Computed values

Task: estimate the PBE result for Tl2Ca2Se3 (space group R-3m).
Answer: ρ 5.64 g/cm^3 and E$_{coh}$ 3.56 eV/atom

Q: What does r²SCAN+U give for Sr$_2$MnMoO$_6$ (space group R-3)?
A: The ρ is 5.46 g/cm^3 and the ΔE vs. competing phases is -16 meV atom⁻¹.
Measurements on Sr2MnMoO6 ((NH4)3FeF6 type, Fm-3m) find a density of 5.516 g/cm³ (X-ray density).

Task: estimate the r2SCAN result for La$_3$Ir$_9$Ge$_4$Si$_2$ (space group P-62m).
Answer: ρ 13.21 g/cm^3, E$_{coh}$ 6.41 eV/atom and density of states at the Fermi level 0.28 per eV per atom

Task: estimate the r2SCAN result for PuB$_2$ (space group P6/mmm).
Answer: ρ 12.48 g/cm^3, E$_{coh}$ 5.69 eV/atom and density of states at the Fermi level 0.77 per eV per atom
Experimentally, it has a density of 12.67 g/cm³ (hexagonal, theoretical density).

Q: What does r²SCAN+U give for Li$_2$Co$_3$F$_{12}$ (space group P1)?
A: The ρ is 3.90 g/cm^3 and the ΔE vs. competing phases is 41 meV atom⁻¹.

Task: estimate the PBE result for Os8IrB (space group P-6m2).
Answer: ρ 21.16 g/cm^3, ΔE vs. competing phases 22 meV atom⁻¹, E$_{coh}$ 8.11 eV/atom and density of states at the Fermi level 0.59 per eV per atom

Task: estimate the PBE result for scheelite-type NaTcO$_4$.
Answer: ρ 3.44 g/cm^3, ΔE vs. competing phases -182 meV atom⁻¹ and E$_{coh}$ 5.09 eV/atom

Q: What does r²SCAN+rVV10 give for CsUSe$_3$ (space group Pm-3m)?
A: The ρ is 6.22 g/cm^3, the ΔE vs. competing phases is -30 meV atom⁻¹ and the E$_{coh}$ is 4.46 eV/atom.

Q: What does r²SCAN+rVV10 give for LaScS$_3$ (space group Pnma)?
A: The ρ is 4.11 g/cm^3, the ΔE vs. competing phases is -25 meV atom⁻¹ and the E$_{coh}$ is 5.95 eV/atom.

Task: estimate the PBE result for Hf$_4$V$_2$O$_{11}$ (space group C2/m).
Answer: ρ 7.24 g/cm^3, ΔE vs. competing phases 135 meV atom⁻¹, E$_{coh}$ 7.14 eV/atom and density of states at the Fermi level 0.21 per eV per atom

Task: estimate the r2SCAN result for MgSiF$_6$ (space group Fm-3m).
Answer: ρ 2.84 g/cm^3, ΔE vs. competing phases 10 meV atom⁻¹ and E$_{coh}$ 5.03 eV/atom

Task: estimate the r2SCAN result for ScMnCo4 (space group Cmmm).
Answer: ρ 6.84 g/cm^3, ΔE vs. competing phases 112 meV atom⁻¹, E$_{coh}$ 4.48 eV/atom and density of states at the Fermi level 0.70 per eV per atom

Task: estimate the r²SCAN+U result for TlMnO4 (space group Pnma).
Answer: ρ 5.73 g/cm^3 and ΔE vs. competing phases 260 meV atom⁻¹

Q: What does r²SCAN+U give for K3Ru2Cl9 (space group R3)?
A: The ρ is 2.99 g/cm^3 and the ΔE vs. competing phases is 12 meV atom⁻¹.

Task: estimate the PBE result for La2MnGaO6 (space group P21/c).
Answer: ρ 6.62 g/cm^3 and E$_{coh}$ 5.98 eV/atom

Task: estimate the r²SCAN+U result for TiF3 (space group C2/c).
Answer: ρ 3.15 g/cm^3 and ΔE vs. competing phases -182 meV atom⁻¹
Measurements on TiF3 (hexagonal, R-3c) find a density of 2.98 g/cm³ (298 K).

Q: What does r2SCAN give for MgCu$_4$Si (space group F-43m)?
A: The ρ is 6.50 g/cm^3, the E$_{coh}$ is 3.67 eV/atom and the density of states at the Fermi level is 0.15 per eV per atom.

Task: estimate the PBE result for Gd3CuS5 (space group Cmc21).
Answer: ρ 6.15 g/cm^3, ΔE vs. competing phases 40 meV atom⁻¹, E$_{coh}$ 5.07 eV/atom and density of states at the Fermi level 0.03 per eV per atom

Task: estimate the r²SCAN+rVV10 result for TaO$_2$Br (space group Cmcm).
Answer: ρ 7.11 g/cm^3, ΔE vs. competing phases -15 meV atom⁻¹ and E$_{coh}$ 6.41 eV/atom

Task: estimate the PBE result for dolomite-type BaTi(BO3)2 (space group R-3).
Answer: ρ 4.05 g/cm^3, ΔE vs. competing phases -4 meV atom⁻¹ and E$_{coh}$ 6.65 eV/atom

Task: estimate the r2SCAN result for Zr$_2$CoAuSn$_2$ (space group I-42d).
Answer: ρ 9.03 g/cm^3 and E$_{coh}$ 4.96 eV/atom

Task: estimate the r²SCAN+D3 result for EuS$_3$ (space group P-42$_1$m).
Answer: ρ 4.90 g/cm^3, ΔE vs. competing phases 99 meV atom⁻¹ and density of states at the Fermi level 0.09 per eV per atom

Q: What does r²SCAN+U give for CrF3 (space group Im-3)?
A: The ρ is 3.64 g/cm^3 and the ΔE vs. competing phases is 11 meV atom⁻¹.
In the lab, CrF3 (rhombohedral, R-3c) shows a density of 3.8 g/cm³.

Task: estimate the r2SCAN result for RbAuF$_4$ (space group I4/mcm).
Answer: ρ 5.23 g/cm^3, ΔE vs. competing phases -100 meV atom⁻¹ and E$_{coh}$ 3.24 eV/atom
In the lab, RbAuF4 (I4/mcm) shows a density of 5.25 g/cm³ (KBrF4 type, powder, X-ray density).

Q: What does r2SCAN give for Li$_2$AgB$_2$ (space group P-6m2)?
A: The ρ is 4.02 g/cm^3, the E$_{coh}$ is 3.78 eV/atom and the density of states at the Fermi level is 0.23 per eV per atom.

Task: estimate the r2SCAN result for MnCoBe4 (space group P63mc).
Answer: ρ 4.74 g/cm^3, ΔE vs. competing phases -75 meV atom⁻¹, E$_{coh}$ 4.16 eV/atom and density of states at the Fermi level 0.22 per eV per atom

Task: estimate the PBE result for C14 CaMg$_2$.
Answer: ρ 1.73 g/cm^3, ΔE vs. competing phases -48 meV atom⁻¹, E$_{coh}$ 1.76 eV/atom and density of states at the Fermi level 0.64 per eV per atom

Task: estimate the r²SCAN+rVV10 result for Mg$_2$Al$_2$Se$_3$S$_2$ (space group P-3m1).
Answer: ρ 3.39 g/cm^3, ΔE vs. competing phases 1 meV atom⁻¹ and E$_{coh}$ 4.14 eV/atom

Q: What does vdW-DF-cx give for CsRbO (space group C2/m)?
A: The ρ is 4.19 g/cm^3.

Task: estimate the r2SCAN result for Pt$_2$AgCd$_7$ (space group R-3m).
Answer: ρ 8.87 g/cm^3, ΔE vs. competing phases 71 meV atom⁻¹, E$_{coh}$ 2.36 eV/atom and density of states at the Fermi level 0.50 per eV per atom

Task: estimate the r2SCAN result for NiO$_2$ (space group Pnnm).
Answer: ρ 5.45 g/cm^3 and E$_{coh}$ 4.30 eV/atom

Q: What does r2SCAN give for MgZrS$_2$ (space group P6$_3$/mmc)?
A: The ρ is 4.21 g/cm^3, the ΔE vs. competing phases is 75 meV atom⁻¹ and the E$_{coh}$ is 5.02 eV/atom.